Computed values

Ag2ZnGeTeS3 in Cm / r2SCAN+rVV10 / bulk modulus: 62 GPa
MgCdGe2As4 in I-4 / HSEsol / magnetic moment: 0.00 μB/atom
ZrTa2C in Cmmm / DFT-r2SCAN / shear modulus: 57 GPa / Young's modulus: 156 GPa
RbFe2P2 in No. 139, B_{i} defect / DFT-r2SCAN / volume that one added B atom takes up: 14.8 Å³ / change of the cell's net moment with one B atom added: 0.00 μB